| formula | space group | theory | density of electronic states g(E) within roughly 0.4 eV on either side of the Fermi level [states/eV per atom] |
|---|---|---|---|
| RuCoSi$_4$ | P4/mmm, #123 | r²SCAN | 0.362 |